First-principles data

When a sheet of 2H-WSSe (2L) is calculated with r²SCAN+rVV10 (remark: doubtful), the VBM depth below vacuum is 4.56 eV.